First-principles data

We ran PBEsol on the (100) surface of Ta2O5 in Pmmn (7.7 Å film) and found that its mean distance to the nearest neighbour is 1.898 Å, its distance between the film's outermost nuclei is 6.315 Å and its shortest distance between two atoms is 1.851 Å.
When a (10-10) slab of InAlO3 in P6_3/mmc, hexagonal (film 5.6 angstroms in thickness) is calculated with PBE0@PBE, the calculated smallest direct gap is 3.877 eV.
We ran r²SCAN on a nanosheet of SbGaSe2Te in R3m, rhombohedral (1L nanosheet) (remark: doubtful: it includes the strain energy of another functional's geometry) and found that its cleavage energy is 0.0 J/m2.
We ran PBEsol on the (010) surface of Hf3C2N in Immm (9.1 Å film) and found that its work function is 3.3 eV.
As measured, TiO2 (rutile, P42/mnm) has an electron affinity of 4 eV. When a (010) slab of brookite (TiO2) (film 4.6 angstroms in thickness) is calculated with PBEsol, the electron affinity is 4.7 eV.
When a Bi dopant on a Te site in ZnTe in P6_422, hexagonal (16.7% Bi-doped) is calculated with PBEsol, the lattice constant a is 4.246 Å, the lattice constant c is 9.784 Å, the mean distance from the doped site to its 4 nearest neighbours is 2.757 Å and the change in volume per atom is 1.039 %.
When a (110) slab of Ni3Sn2Sb2 in C2/m, monoclinic (film 7.7 angstroms in thickness) is calculated with PBE, the density of states within about 0.2 eV of the Fermi level is 0.601 states/eV per atom.
We ran PBEsol on a Mn dopant on a Pt site in Fe3Pt2Pd3Ni4 in P2/m, monoclinic (1 out of 4) and found that its density of states within about 0.4 eV of the Fermi level is 0.917 states/eV per atom, its spin polarisation near the Fermi level is -45.69 %, its net spin moment of the cell is 30.23 μB and its largest spin moment on one atom is 3.212 μB.